Simulation summary

intermediate in the aqueous cleavage of the Ge-Ge bond of GeH2F-GeH3 (a cluster model of germanium) by HF, 3 further explicit waters, etchant at 1 mol/L, associative path; at this point: adduct by B3LYP-D4/C-PCM → Ge–Ge_LG distance (LG: leaving group) 2.435 Å
porous organosilica glass (SiCOH) with Me/Si = 2/3 (simulation cell: Si27C18O45H54), one Cl2 molecule, most favorable site in one cell, center to nearest glass atom 2.83 Å before insertion, shortest contact after insertion 2.86 Å for Cl–O by rev-vdW-DF2 on r²SCAN+rVV10 geometries (remark: not checked against measurements; the glass is a bond-switching model; for the intact gas, which may also react with the glass) → energy of solution from the gas phase (negative if energetically favourable) -0.42 eV
parallel bilayer of BN midway between Ab Bc and Ab Ca stacking, ε_biaxial = +4%, registry given bottom first, anions in caps by r²SCAN+rVV10 (remark: not checked against measurements) → energy relative to Ab Bc stacking 5.38 meV per unit cell, d_int (distance between the layers' facing atomic planes) 3.340 Å
substitutional S atom in the topmost atomic layer of the stepped Mo(321) surface by RPBE on rescaled rev-vdW-DF2 geometries (remark: the same calculation in rev-vdW-DF2 missed its lab check on pure metals) → energy to replace one molybdenum atom with sulfur, using gaseous H2S minus H2 as the source and solid molybdenum as the sink -2.01 eV, energy of segregation from the corresponding site 4.0 Å deep to this site (negative if favorable) -3.85 eV
amorphous InGaZnO4 (a-InGaZnO4), H atom (neighbours Ga at 1.61 Å (which has 3 O), Zn at 2.02 Å (2 O); nearest O at 2.74 and 2.76 Å) at an O vacancy holding one H (charge -1; as H on metal; the missing O was bonded to 1 Ga and 2 Zn; nearest metals Ga at 1.7 Å, Zn at 1.9 Å, Zn at 2.1 Å, Ga at 3.2 Å and Ga at 3.6 Å) by LAK on r²SCAN geometries (remark: such values missed their lab check, which had only other elements; a learned potential made the glass; it may ionize in a larger cell; metals trap two of the electrons, and in HSE06 such forms are almost never as stable as charge +1) → NQCC C_Q for ²H 0.064 MHz, EFG tensor asymmetry 0.15
fcc Ir, monocrystalline, zero surface specularity, mean over crystallographic orientations by r²SCAN+SOC + a Boltzmann size-effect model → electrical resistivity as a 5 nm thin film at 295 K 9.11 uOhm cm, electrical resistivity as a 10 nm thin film at 295 K 7.21 uOhm cm, electrical resistivity as a 20 nm thin film at 295 K 6.22 uOhm cm, electrical resistivity as a 50 nm thin film at 295 K 5.66 uOhm cm
gaseous PtCl, name: platinum monochloride by ωB97X-D3(BJ) → Hirshfeld charge on Pt 0.28 e, Hirshfeld charge on Cl -0.28 e, Hirshfeld Nα − Nβ for the Pt atom 0.95, Hirshfeld Nα − Nβ for the Cl atom 0.05
Si-terminated PtSi(011) bearing a CH adlayer (axes b < a < c), surface cell area 1.58 nm² by rev-vdW-DF2 (remark: the surface itself rearranges; the thin slab's top layer has slid) → work function Φ at 10.8 nm⁻² 4.17 eV, average QTAIM (Bader) charge per adsorbate at 10.8 nm⁻² -1.35 e